First-principles data

Calculations on Ru/1H-WS2 monolayer with one upper-face S monovacancy (one Ru atom, no substrate) with HSE06+rVV10 on r²SCAN+rVV10 geometries (remark: not checked against measurements) yield a ΔE‡ for downward passage through the sheet, relative to the landing site on the upper face of 5.25 eV and a permeation barrier through the sheet from the lower side, relative to the adsorption site where the atom lands of 2.84 eV.
Calculations on one Sb atom adsorbed on suspended graphene with an SW(55-77) defect with RPBE on r²SCAN+rVV10 geometries (remark: not checked against measurements) yield a through-sheet diffusion barrier from where the atom lands of 6.40 eV.
Calculations on one Al atom on free-standing pristine monolayer 1T-PtSe2 with HSE06+rVV10 on r²SCAN+rVV10 geometries (remark: not checked against measurements; may not be converged; a trap on the path costs more to leave; this method shows no barrier at that structure) yield a through-sheet diffusion barrier from where the atom lands of -0.12 eV.
With r²SCAN+rVV10, we obtain for Ga/1H-MoS2 free-standing monolayer with a four-S vacancy cluster made of two adjacent empty columns (one Ga atom) (remark: not checked against measurements; leaving the opening costs more) a through-sheet diffusion barrier from where the atom lands of 1.17 eV.
With HSE06+rVV10 on r²SCAN+rVV10 geometries, we obtain for single Ir atom on suspended pristine single-layer 1H-MoS2, 2% biaxial tension applied (remark: not checked against measurements) a through-sheet diffusion barrier from where the atom lands of 1.63 eV.
Calculations on a single Ag atom adsorbed on a free-standing 1H-MoS2 monolayer containing one substitutional Nb at one Mo site with RPBE on r²SCAN+rVV10 geometries (remark: not checked against measurements) yield a through-sheet diffusion barrier from where the atom lands of 7.44 eV.
With r²SCAN+rVV10, we obtain for one Y atom on free-standing monolayer 1T-SnS2 with two S vacancies, one in each face and as close as they can be (remark: not checked against measurements; a trap on the path costs more to leave) a through-sheet diffusion barrier from where the atom lands of 1.34 eV.
Calculations on one Hf atom on free-standing pristine monolayer 1T-ZrS2 with rev-vdW-DF2 on r²SCAN+rVV10 geometries (remark: not checked against measurements) yield a through-sheet diffusion barrier from where the atom lands of 2.01 eV.
With rev-vdW-DF2 on r²SCAN+rVV10 geometries, we obtain for Mn adatom on freestanding h-BN monolayer with a B vacancy, biaxially stretched by 6% (remark: not checked against measurements) a through-sheet diffusion barrier from where the atom lands of 0.02 eV.
Calculations on Ir/1H-MoSe2 monolayer with one upper-face Se monovacancy (one Ir atom, no substrate) with r²SCAN+rVV10 (remark: not checked against measurements; from below, a trap on the path costs more to leave) yield a ΔE‡ for downward passage through the sheet, relative to the landing site on the upper face of 3.16 eV and a permeation barrier through the sheet from the lower side, relative to the adsorption site where the atom lands of 0.41 eV.
With HSE06+rVV10 on r²SCAN+rVV10 geometries, we obtain for Mo adatom on a free-standing graphene monolayer with one missing C atom (remark: not checked against measurements; leaving the opening costs more) a through-sheet diffusion barrier from where the atom lands of 4.55 eV.
Calculations on Ir (single atom) / free-standing pristine 1L GaS with HSE06+rVV10 on r²SCAN+rVV10 geometries (remark: not checked against measurements; a trap on the path costs more to leave) yield a through-sheet diffusion barrier from where the atom lands of 0.40 eV.
Calculations on one Hf atom on a free-standing 1H-TaS2 monolayer with a top-bottom S vacancy pair at the closest possible separation with rev-vdW-DF2 (remark: not checked against measurements) yield a through-sheet diffusion barrier from where the atom lands of 2.22 eV.
With r²SCAN+rVV10, we obtain for single Fe atom on free-standing ML h-BN with an N-rich 5-7 tilt grain boundary (N-N bonds, misorientation 21.8°) (remark: not checked against measurements; a trap on the path costs more to leave; from below, a trap on the path costs more to leave) a ΔE‡ for downward passage through the sheet, relative to the landing site on the upper face of 0.81 eV and a permeation barrier through the sheet from the lower side, relative to the adsorption site where the atom lands of 0.86 eV.
Calculations on one Mo atom on suspended single-layer 1H-MoSe2 with one O substituting for Se on the upper side with rev-vdW-DF2 on r²SCAN+rVV10 geometries (remark: not checked against measurements; a trap on the path costs more to leave; from below, a trap on the path costs more to leave; assumes that the spin changes freely; this method shows no barrier at that structure) yield a permeation barrier through the sheet from the lower side, relative to the adsorption site where the atom lands of -0.05 eV.
Calculations on one Cu atom on suspended single-layer 1H-MoSe2 with one O substituting for Se on the upper side with rev-vdW-DF2 on r²SCAN+rVV10 geometries (remark: not checked against measurements; the path crosses beside the opening) yield a ΔE‡ for downward passage through the sheet, relative to the landing site on the upper face of 1.96 eV and a permeation barrier through the sheet from the lower side, relative to the adsorption site where the atom lands of 1.91 eV.
Calculations on V/1H-WS2 monolayer with one upper-face S monovacancy (one V atom, no substrate) with r²SCAN+rVV10 (remark: not checked against measurements; from below, a trap on the path costs more to leave) yield a ΔE‡ for downward passage through the sheet, relative to the landing site on the upper face of 4.37 eV and a permeation barrier through the sheet from the lower side, relative to the adsorption site where the atom lands of 2.72 eV.
With r²SCAN+rVV10, we obtain for single Y adatom on freestanding single-layer h-BN with an B-centred tetravacancy (central B and its three neighbours removed) (remark: not checked against measurements; leaving the opening costs more) a through-sheet diffusion barrier from where the atom lands of 0.06 eV.
With RPBE on r²SCAN+rVV10 geometries, we obtain for single Sr adatom on a free-standing pristine 1T-TiS2 monolayer (remark: not checked against measurements) a through-sheet diffusion barrier from where the atom lands of 4.54 eV.
Calculations on one Ni atom on free-standing pristine graphene with HSE06+rVV10 on r²SCAN+rVV10 geometries (remark: not checked against measurements) yield a through-sheet diffusion barrier from where the atom lands of 9.19 eV.
Calculations on one Ti atom on free-standing monolayer 1H-WSe2 with one Se vacancy in the upper face with RPBE on r²SCAN+rVV10 geometries (remark: not checked against measurements; from below, a trap on the path costs more to leave) yield a ΔE‡ for downward passage through the sheet, relative to the landing site on the upper face of 3.73 eV and a permeation barrier through the sheet from the lower side, relative to the adsorption site where the atom lands of 0.75 eV.
Calculations on single K atom on freestanding 1T-TiS2 monolayer with two S vacancies at nearest sites on opposite faces with RPBE on r²SCAN+rVV10 geometries (remark: not checked against measurements; the empty opening is metastable) yield a through-sheet diffusion barrier from where the atom lands of 2.45 eV.
With RPBE on r²SCAN+rVV10 geometries, we obtain for isolated Ta atom on free-standing monolayer 1H-MoS2 with one ring bounded by three vacant S columns (remark: not checked against measurements; leaving the opening costs more) a through-sheet diffusion barrier from where the atom lands of 2.27 eV and a through-sheet diffusion barrier from the deepest site of 2.27 eV.
Calculations on one Cr atom on free-standing monolayer 1H-WS2 with one S vacancy in the upper face with HSE06+rVV10 on r²SCAN+rVV10 geometries (remark: not checked against measurements; assumes that the spin changes freely) yield a ΔE‡ for downward passage through the sheet, relative to the landing site on the upper face of 5.44 eV and a permeation barrier through the sheet from the lower side, relative to the adsorption site where the atom lands of 4.17 eV.